Calculated properties

[OFR2] Hf3Nb4C2N5 (space group Cm), neutral Hf-site vacancy (site 2 of 3), 42-site supercell: DOS within ~0.4 eV of E_F = 0.313 states/eV per atom
[r²SCAN] HfSc2Ru4In (space group C2/m): unit-cell edge length a = 7.864 Å, b-axis length = 4.535 Å, c = 7.815 Å, density = 9.961 g cm⁻³, mean NN distance = 2.738 Å, mean nearest-neighbour (NN) distance of hafnium for a coordination number of 8 = 2.754 Å
[r²SCAN] Mg2RhAu (space group P4/mmm), substitutional Cu impurity at the Au site, on 1 of 8 sublattice sites: DOS within ~0.4 eV of E_F = 0.279 states/eV per atom
[r²SCAN] ZrMoGe (space group Pnma): unit-cell edge length a = 7.037 Å, b-axis length = 3.569 Å, c = 8.344 Å, density = 8.235 g cm⁻³, mean NN distance = 2.645 Å, separation of the closest pair of atoms = 2.581 Å
[GGA-PBEsol] Ti4Co7Ge3Si3 (space group R3m), substitutional Cu impurity at the Co site (12-fold site), on 1 of 14 sublattice sites: substitutional energy = 1.08 eV
[r²SCAN] CaIrO3 (space group R-3), (0001) surface, 4.8 Å thick: net magnetization = 0.20 Bohr magnetons per atom
[PBEsol+D3] B4PAs2Sb (space group R3m), substitutional C impurity at the B site (next to 4 As), on 1 of 16 sublattice sites (remark: doubtful: it includes the strain energy of another functional's geometry): substitutional energy = 2.95 eV
[HISS] Ca2MgPAs (space group Cmc21): computed E_g = 2.40 eV
[HSE] Cs2ZrO3 (space group Cmcm): computed maximum gap around the Fermi energy = 5.415 eV, computed HOMO-LUMO energy gap ΔE_HL = 5.415 eV
[GGA-PBEsol] VW2CN2 (space group P-6m2), (11-20) surface, 4.3 Å film: DOS within ~0.2 eV of E_F = 0.826 states/eV per atom
[GGA-PBEsol] CsSrCaO6I (space group R3): mean high-frequency relative permittivity = 3.381, orientationally averaged refractive index in the long-wavelength limit = 1.839, Δn (n_e − n_o) = -0.036
[LDA] Ba2Sr3SnS6 (space group C2) (remark: doubtful: it includes the strain energy of another functional's geometry): E_f = -2.09 eV/atom
[BLYP] TaNbAsP (space group Cm) (remark: doubtful: it includes the strain energy of another functional's geometry): mixing energy relative to Nb2AsP and Ta2AsP in the Cm structure = -0.077 meV per atom
[GGA-PBEsol] HfRuGa5 (space group P4/mmm), substitutional Sc impurity at the Hf site, on 1 of 4 sublattice sites: substitutional energy = -0.69 eV
[HISS] Sc4GeO8 (space group C2/m), (1 1 0) surface, 8.9 Å thick (remark: doubtful: it includes the strain energy of another functional's geometry): surface energy σ = 1.51 J/m²
[TM] RuO2 (space group C2/m), (001) surface, 10.8 Å film: electron work function = 5.42 eV; vs expt.: RuO2 (P42/mnm): work function = 4.9 eV
[r²SCAN+SOC] Ti5VC2N4 (space group Cm): DOS within ~0.4 eV of E_F = 0.375 states/eV per atom
[OFR2] Ca2ScPt7P3 (space group I-4m2), neutral Pt-on-P antisite (4-fold site), 26-site supercell: DOS within ~0.4 eV of E_F = 0.397 states/eV per atom
[LDA] SrGeN2 (space group P21/c), neutral Ge self-interstitial, 32 atoms per supercell, pure elements as reference (remark: doubtful: it includes the strain energy of another functional's geometry): E_form = 3.26 eV
[LDA] NbV6Mo2 (space group C2/m), (1 0 0) surface, 9.1 Å thick: DOS within ~0.2 eV of E_F = 1.208 states/eV per atom
[SG4] TaVPt14 (space group P4/mmm), neutral Pt vacancy (site 1 of 5), 32-atom cell: DOS within ~0.4 eV of E_F = 1.012 states/eV per atom
[GGA-PBEsol] Cs2PbSn2Te4 (space group C2/m), neutral Sn-on-Te antisite (5-fold site), 27 atoms per supercell, pure elements as reference: E_form = 2.17 eV
[HLE16] TiMnRhSn (space group F-43m), neutral Sn-site vacancy, 32-site supercell (remark: doubtful: the moment doesn't fit the electron count, so bands are partly filled on this k-mesh): total magnetization of the cell = 25.32 Bohr magnetons, largest local spin magnetic moment μ_spin = 3.974 Bohr magnetons
[GGA-PBEsol] NiGaF6 (space group R-3), substitutional Zn impurity at the Ga site, on 1 of 4 sublattice sites: substitutional energy = 2.25 eV